{"formula": "wurtzite AlN", "sg": "P63mc", "case": "Si on Al's site next to Y on Al's site, charge 0, spin 1/2, about C1 symmetry, nucleus: Al with 4 N at 1.88 to 1.90 Å, 3.12 Å from the atom with the most spin", "xc": "HSE06 hybrid DFT", "quadrupole coupling constant CQ(²⁷Al) [MHz]": -2.25, "EFG asymmetry (Vxx − Vyy)/Vzz": 0.41, "spin density integrated over the atom's Voronoi cell [electrons]": 0.018, "l = 0 projected spin population in the atom's PAW sphere [electrons]": 0.006, "atomic p spin population ρp (PAW sphere) [electrons]": 0.006, "d-orbital spin population in the atom's PAW sphere [electrons]": 0.001}
{"formula": "theta-aluminium oxide", "sg": "C2/m", "case": "Hf dopant on an Al site complexed with an O-site vacancy, charge 0, spin 1/2, on the Al site with 6 O at a mean 1.93 Å and the O site with 3 Al at a mean 1.79 Å, about Cs symmetry, nucleus: Al with 6 O at 1.86 to 2.02 Å, 3.21 Å from the atom with the most spin, mean of 2 alike", "xc": "r²SCAN on HSE06 geometries", "quadrupole coupling constant CQ(²⁷Al) [MHz]": 3.17, "spin density integrated over the atom's Voronoi cell [electrons]": 0.002}